- InGaZnO4 quenched into the amorphous state at 3 K ps⁻¹, O atom (bonded to 1 In and 2 Ga; 2.58 Å from the defect) at an O vacancy holding one H (charge -1; as H on metal; the missing O was bonded to 3 In; nearest metals In at 1.9 Å, In at 1.9 Å, In at 2.0 Å, Zn at 2.9 Å and Ga at 3.5 Å): r2SCAN meta-GGA (remark: not checked against measurements; a learned potential made the glass; metals trap two of the electrons, and in HSE06 such forms are almost never as stable as charge +1; includes a lasting rearrangement of the glass; without the cell's charged background, about 0.2 eV higher per unit of positive charge; with the core hole its sign may differ) initial-state O 1s binding-energy shift (relative to its element's mean in the defect-free film) 0.26 eV, initial-state O 1s binding-energy shift (relative to the same atom without the defect) -0.10 eV
- acetylacetone (enol) adsorbed on amorphous SiO2 with 2.1 OSiMe3 and 2.1 OH per nm², not dissociated, surface concentration 0.69E14 cm-2: HSE06-D3//r2SCAN+rVV10 (remark: not checked against measurements; one small patch, and a learned potential made the glass; the surface is metastable, as it has a lower form; at best metastable, as a reacted form is lower in r2SCAN+rVV10) adsorption energy (negative if bound) -0.75 eV
- reaction Mo(PhEt)2* → Mo(cyclo[C(CHCH3)CHCHCHCHCH])(PhEt)* + H* on Mo(110) precovered with 4.6 CN per nm², 1.75 nm² cell, PhEt: ethylbenzene: r2SCAN+rVV10//rev-vdW-DF2 (remark: the same calculation in rev-vdW-DF2 missed its lab check on clean surfaces' barriers) activation barrier from the adsorbed reactant 0.48 eV, reverse activation barrier from the separately adsorbed products 1.11 eV
- amorphous HfO2 with 6.7 OH per nm², reaction [C5H7O2]* + HfCp(NMe2)3 → NMe2* + [C5H7O2]Hf(C5H5)(NMe2)2* (HfCp(NMe2)3 = (cyclopentadienyl)tris(dimethylamido)hafnium) at a full inhibitor layer of acetylacetone (enol) (bound by Hacac + OH* → C5H7O2* + H2O; 3.3 per nm²), less one molecule per cell,, 1.19 nm² cell, gas at 10 Pa: transition-state theory on ωB97M-V//r2SCAN+rVV10 (remark: not checked against measurements; a higher saddle may lie on the way; from a constrained structure, not a true saddle; one patch of a glass that a learned potential made; other bonds change too; with estimated vibrations) log10 of the net rate per site in s⁻¹, ignoring competing reactions (150 °C) -25.6, log10 of the net rate per site in s⁻¹, ignoring competing reactions (250 °C) -21.6, log10 of the net rate per site in s⁻¹, ignoring competing reactions (350 °C) -18.9
- B4Ir3Sc (P6_3/m, hexagonal), r2SCAN lattice parameters and atomic positions: PBEsol + Boltzmann transport with a constant mean free path (remark: the same calculation in r2SCAN missed its lab check) ordinary weak-field Hall coefficient at 295 K (negative if electron-like) (field along a) 26.8 ×10⁻¹⁰ m³/C, ordinary weak-field Hall coefficient at 295 K (negative if electron-like) (field along c) 15.2 ×10⁻¹⁰ m³/C, ordinary weak-field Hall coefficient at 295 K (negative if electron-like) (averaged over directions) 22.9 ×10⁻¹⁰ m³/C
- surface reaction CH2CH(ads) + O(ads) → C2H2(ads) + OH(ads) on Ir(111): RPBE//rev-vdW-DF2 activation barrier from the separately adsorbed reactants 1.30 eV
- 4-atom In cluster on Ru(0001), with a full layer of H in fcc hollows, most favorable lying-down configuration: r2SCAN+rVV10 shortest In-In distance within the cluster 3.17 Å, shortest distance to a surface H atom 2.26 Å, net Bader charge on the cluster 1.60 e, net Hirshfeld spin moment on the cluster 0.0 μB, adhesion energy against the free cluster frozen in this shape (positive if bound) 6.24 eV
- cleavage of fluorine from surface-bound SiClF3, with SiClF2 and F both staying adsorbed, on tetragonal MoSi2(112) terminated by silicon: harmonic transition-state theory on RPBE//rev-vdW-DF2 (remark: only an estimate, as no saddle converged) log10 of the backward rate constant in s⁻¹ (300 °C, per site at unit coverages) -5.4, log10 of the reaction probability per collision from the gas (300 °C) -14.2
- bare W(110) surface, Mo(CO)6 adsorbed on a full inhibitor layer of benzenethiol (bound by PhSH → C6H5* + S* + ½ H2; 2.0 per nm²), less one molecule per cell,, 1.48 nm² supercell: r2SCAN+rVV10 (remark: not checked against measurements) molecular adsorption energy (negative if bound) -0.64 eV
- an isolated pair of neutral Ti and Co atoms, lowest electronic state found, positive if the Co end is positive: scalar-relativistic r2SCAN dipole moment (0.2 Å apart) 1.59 D, dipole moment (0.25 Å apart) 1.49 D, dipole moment (0.3 Å apart) 0.92 D, dipole moment (0.35 Å apart) 0.53 D, dipole moment (0.4 Å apart) -0.75 D, dipole moment (0.45 Å apart) -1.62 D
- corundum (alumina), oxygen divacancy (V_{O}–V_{O}), charge +1, spin 1/2, about Ci symmetry, nucleus: Al with 5 O at 1.84 to 1.95 Å, with the most spin, mean of 2 alike: HSE06 hybrid DFT quadrupole coupling eQVzz/h of ²⁷Al 6.94 MHz, field-gradient asymmetry η 0.31, net spin on the atom (in its Voronoi cell) 0.172 electrons, net s spin on the atom (in its PAW sphere) 0.015 electrons, net p spin on the atom (in its PAW sphere) 0.025 electrons, net d spin on the atom (in its PAW sphere) 0.008 electrons
- amorphous oxide with a metal composition of In:Ga:Zn = 10:1:1, O atom (bonded to 4 In; 2.66 Å from the defect) (the lower in coupling of 2 such) at an O vacancy holding one H (charge -1; as H on metal; the missing O was bonded to 4 In; nearest metals In at 1.7 Å, In at 1.9 Å, In at 2.2 Å, In at 3.1 Å and In at 3.7 Å): LAK on r2SCAN geometries (remark: such values missed their lab check; a learned potential made the glass; it may ionize in a larger cell; metals trap two of the electrons, and in HSE06 such forms are almost never as stable as charge +1; the sign means little, as η is near 1) quadrupole coupling C_Q of ¹⁷O 1.78 MHz
- GeO2-on-germanium system with (110) substrate orientation, O atom (bonded to 2 Ge at 1.74 Å with an angle of 125°; 5.1 Å into the amorphous GeO2 from the interface) in a stack: HSE06 hybrid DFT (remark: one small model of the interface) intrinsic-atomic-orbital (IAO) charge of O (ground state) -0.82 e
- silicon-I, hydrogen-carbon pair (H_{i}–C_{Si}), charge 0, C3v symmetry, local vibrational mode: the highest of 4, mainly a stretch of C-H: PBEsol at r2SCAN's lattice harmonic wavenumber (64-site cell, one k-point) 2477 cm-1
- cubic gallium arsenide, vacancy-silicon pair (V_{As}–Si_{As}), charge 0, atom: Si with 4 Ga at 2.34 to 2.41 Å, part of the defect: PBEsol ΔSCF on r2SCAN geometries (remark: such values missed their lab check; one k-point can split like atoms by about 0.3 eV; the frozen core may make Si's shifts 10 to 20% too large; less sure, as charge may have moved towards the hole) core-level Si 2p binding-energy shift (relative to Si on Ga's site at charge +1) -2.30 eV
- 4H-silicon carbide (P6_3mc, hexagonal), hydrogen-carbon pair (H_{i}–C_{Si}), 4H polytype, charge state -1, point group Cs: HSE06 at r2SCAN's lattice bond length C-H (at the defect) 1.097 Å